DFT-r2SCAN gives an ordered substitutional alloy with Ca occupying 1/16 of the Cu sites in copper in #225 (neutral Cu15Ca cell of symmetry Im-3m) an average lattice parameter a referred to the host unit cell of 3.671 Å.
DFT-PBEsol gives an ordered substitutional alloy with S occupying 1/16 of the Mo sites in molybdenum in #229 (neutral Mo15S cell of symmetry P4mm) an average lattice parameter a referred to the host unit cell of 3.122 Å.
DFT-PBEsol predicts that an ordered substitutional alloy with Ir occupying 1/8 of the Ti sites in titanium(III) nitride in #225 (neutral Ti7IrN8 cell of symmetry Fm-3m) has an average lattice parameter a referred to the host unit cell of 4.223 Å.
DFT-r2SCAN gives an ordered substitutional alloy with N occupying 1/8 of the P sites in indium monophosphide in #216 (neutral In8P7N cell of symmetry F-43m) an average lattice parameter a referred to the host unit cell of 5.794 Å.
RPBE predicts that an ordered substitutional alloy with Nb occupying 1/16 of the Ru sites in elemental ruthenium in #194 (neutral Ru15Nb cell of symmetry P-6m2) has an average lattice parameter a referred to the host unit cell of 2.747 Å and an average lattice constant ⟨c⟩ in terms of the host cell of 4.347 Å.
DFT-PBEsol gives an ordered alloy with Ti on 1 of 16 W sites in W in Im-3m (neutral W15Ti cell of symmetry Pm-3m) an average lattice parameter a referred to the host unit cell of 3.150 Å.